Simulation summary

When rosiaite-type calcium metaantimonate(0001) surface is calculated with r2SCAN meta-GGA, the IP is 5.68 eV.